According to r2SCAN+rVV10, an adsorbed tin cluster of 5 atoms on graphene (lowest heaped or upright form) has a minimum Sn–Sn distance within the cluster of 2.81 angstrom, a closest contact with a surface C atom of 3.57 angstrom, a Bader charge transfer from the cluster to the support (positive when the cluster loses electrons) of 0.05 e, a total Hirshfeld spin moment of the cluster of 0.0 Bohr magnetons and a cluster–support adhesion energy, E_adh (gas-phase cluster fixed in the adsorbed geometry as reference, positive for binding) of 0.57 eV.
At the r2SCAN+rVV10 level, a cluster of 5 Sn atoms on the bare (0001) surface of α-Al2O3 (lowest flat-lying form) (remark: the flat form isn't level) shows a minimum Sn–Sn distance within the cluster of 2.78 angstrom, a closest contact with a surface O atom of 2.18 angstrom, a Bader charge transfer from the cluster to the support (positive when the cluster loses electrons) of 0.52 e, a total Hirshfeld spin moment of the cluster of 0.0 Bohr magnetons and a cluster–support adhesion energy, E_adh (gas-phase cluster fixed in the adsorbed geometry as reference, positive for binding) of 4.56 eV.
According to DFT (PBEsol), Sn_4 cluster on the bare TiN(111) surface with Ti as the outermost layer (lowest flat-lying form) (remark: includes a change of the slab's own moment; the slab's magnetism may be an artefact) has a minimum Sn–Sn distance within the cluster of 2.97 angstrom, a closest contact with a surface Ti atom of 2.73 angstrom, a Bader charge transfer from the cluster to the support (positive when the cluster loses electrons) of -2.09 e, a total Hirshfeld spin moment of the cluster of 0.0 Bohr magnetons and a cluster–support adhesion energy, E_adh (gas-phase cluster fixed in the adsorbed geometry as reference, positive for binding) of 11.81 eV.
According to r2SCAN+rVV10, a 6-atom tin nucleus on the clean MgO(100) surface (lowest flat-lying form) (remark: the flat form isn't level) has a minimum Sn–Sn distance within the cluster of 2.75 angstrom, a closest contact with a surface O atom of 2.23 angstrom, a Bader charge transfer from the cluster to the support (positive when the cluster loses electrons) of -0.20 e, a total Hirshfeld spin moment of the cluster of 0.0 Bohr magnetons and a cluster–support adhesion energy, E_adh (gas-phase cluster fixed in the adsorbed geometry as reference, positive for binding) of 2.59 eV.
At the RPBE level, 4-atom tin cluster on the (0001) surface of cobalt (lowest flat-lying form) shows a minimum Sn–Sn distance within the cluster of 3.12 angstrom, a closest contact with a surface Co atom of 2.58 angstrom, a Bader charge transfer from the cluster to the support (positive when the cluster loses electrons) of 0.80 e, a total Hirshfeld spin moment of the cluster of 0.8 Bohr magnetons and a cluster–support adhesion energy, E_adh (gas-phase cluster fixed in the adsorbed geometry as reference, positive for binding) of 7.69 eV.
At the r2SCAN+rVV10 level, a 5-atom Sn cluster on W(110) (lowest heaped or upright form) shows a minimum Sn–Sn distance within the cluster of 2.92 angstrom, a closest contact with a surface W atom of 2.67 angstrom, a Bader charge transfer from the cluster to the support (positive when the cluster loses electrons) of -0.08 e, a total Hirshfeld spin moment of the cluster of 0.0 Bohr magnetons and a cluster–support adhesion energy, E_adh (gas-phase cluster fixed in the adsorbed geometry as reference, positive for binding) of 11.60 eV.
According to r2SCAN+rVV10, a 3-atom Sn cluster on monolayer MoS2 (lowest heaped or upright form) has a minimum Sn–Sn distance within the cluster of 2.73 angstrom, a closest contact with a surface S atom of 2.73 angstrom, a Bader charge transfer from the cluster to the support (positive when the cluster loses electrons) of 0.44 e, a total Hirshfeld spin moment of the cluster of 0.0 Bohr magnetons and a cluster–support adhesion energy, E_adh (gas-phase cluster fixed in the adsorbed geometry as reference, positive for binding) of 1.02 eV.
According to DFT (PBEsol), a 4-atom Sn cluster on bare cubic TaN(100), distorted (lowest heaped or upright form) (remark: a soft, vacancy-free slab, unlike the real crystal) has a minimum Sn–Sn distance within the cluster of 2.83 angstrom, a closest contact with a surface Ta atom of 2.85 angstrom, a Bader charge transfer from the cluster to the support (positive when the cluster loses electrons) of -0.54 e, a total Hirshfeld spin moment of the cluster of 0.0 Bohr magnetons and a cluster–support adhesion energy, E_adh (gas-phase cluster fixed in the adsorbed geometry as reference, positive for binding) of 5.16 eV.
According to r2SCAN+rVV10, a 6-atom Sn cluster on Ru(0001), with a quarter layer of O in hcp hollows (2×2) (lowest flat-lying form) (remark: the slab's magnetism may be an artefact) has a minimum Sn–Sn distance within the cluster of 3.05 angstrom, a closest contact with a surface Ru atom of 2.63 angstrom, a Bader charge transfer from the cluster to the support (positive when the cluster loses electrons) of 2.37 e, a total Hirshfeld spin moment of the cluster of 0.0 Bohr magnetons and a cluster–support adhesion energy, E_adh (gas-phase cluster fixed in the adsorbed geometry as reference, positive for binding) of 14.83 eV.
At the r2SCAN+rVV10 level, a 3-atom tin nucleus on the clean GaN(10-10) surface (lowest flat-lying form) shows a minimum Sn–Sn distance within the cluster of 2.95 angstrom, a closest contact with a surface N atom of 2.23 angstrom, a Bader charge transfer from the cluster to the support (positive when the cluster loses electrons) of 0.96 e, a total Hirshfeld spin moment of the cluster of 0.0 Bohr magnetons and a cluster–support adhesion energy, E_adh (gas-phase cluster fixed in the adsorbed geometry as reference, positive for binding) of 5.64 eV.
At the r2SCAN+rVV10 level, 3-atom tin cluster on the (111) surface of silicon, each top Si atom capped by one H (lowest flat-lying form) shows a minimum Sn–Sn distance within the cluster of 2.83 angstrom, a closest contact with a surface H atom of 3.15 angstrom, a Bader charge transfer from the cluster to the support (positive when the cluster loses electrons) of 0.07 e, a total Hirshfeld spin moment of the cluster of 1.9 Bohr magnetons and a cluster–support adhesion energy, E_adh (gas-phase cluster fixed in the adsorbed geometry as reference, positive for binding) of 0.31 eV.